Computed values

Compound  Space group  System  Theory  Remark  Result
PdNi$_2$InSb (11-20) surface  P3m1, no. 156  6.3 Å thick film  r2SCAN+rVV10  -  computed band-gap energy 0.0 eV
CaZn2Bi2  P-3m1  (10-11) surface, 10.4 Å film  LDA  doubtful: it includes the strain energy of another functional's geometry  surface formation energy 0.4 J/m2
melilite-type Ca$_2$MgSi$_2$O$_7$  -  Au substituting for Mg (Au$_{Mg}$), substitution level 1/4  OFR2  -  cell spin magnetic moment 1 μB; maximum local spin moment 0.420 μB
TiZnGa  P6$_3$/mmc, no. 194  -  LDA  -  electronic DOS in a window of about ±0.4 eV centered on the Fermi energy 0.495 states/eV per atom
CaLaAuSn  F-43m, no. 216  Sb substituting for Sn (Sb$_{Sn}$), substitution level 1/8  SCAN+rVV10  doubtful: it includes the strain energy of another functional's geometry  substitutional energy -0.6 eV
V$_3$Mo$_2$Cr$_4$ (10-10) surface  P-3m1, no. 164  7.2 Å thick film  PBEsol  -  work function φ 4.1 eV
MgV$_2$O$_4$  Imma, no. 74  Al substituting for Mg (Al$_{Mg}$), substitution level 1/4  PBEsol  -  substitutional energy 0.3 eV
ordered VNi$_5$As$_{0.5}$P$_{0.5}$  I4/mmm, no. 139  -  r²SCAN  -  electronic DOS in a window of about ±0.4 eV centered on the Fermi energy 0.727 states/eV per atom; spin polarisation in the vicinity of the Fermi level 47.78 %; maximum local spin moment 1.217 μB; mixing energy relative to VNi$_5$As and VNi$_5$P in the P4/mmm structure 9.269 meV per atom
Ag2ClBr  I-42d  -  PBEsol  -  bulk modulus 38 GPa
LaCo$_2$Zn$_5$ (010) surface  Immm, no. 71  7.2 Å thick film  HSE06  -  computed band-gap energy 0.0 eV
ZrV3N4  Pm-3m  -  RPA@PBEsol  doubtful: it includes the strain energy of another functional's geometry  E$_{form}$ -1.1 eV per atom
CsLaTe2  R-3m  -  SevenNet-0 (machine-learned potential)  -  E$_{form}$ -1.5 eV per atom